First-principles data

When intermetallic Y3Ag2Sn (Cmmm) is calculated with DFT-r2SCAN, the plasma frequency is 3.57 eV, the rms Fermi velocity is 3.88 ×10⁵ m/s, the resistivity times mean free path is 16.0 ×10⁻¹⁶ Ω m², the lowest plasma frequency is 3.46 eV, the highest plasma frequency is 3.64 eV and the resistivity times mean free path along best axis is 15.3 ×10⁻¹⁶ Ω m².
We ran DFT-r2SCAN on lanthanum cobalt silicide (LaCoSi3) (I4mm) and found that its states at the Fermi level per eV per atom of its element (La 5d) is 0.22, its states at the Fermi level per eV per atom of its element (La 4f) is 0.11, its states at the Fermi level per eV per atom of its element (Co 3d) is 0.54 and its states at the Fermi level per eV per atom of its element (Si 3p) is 0.23.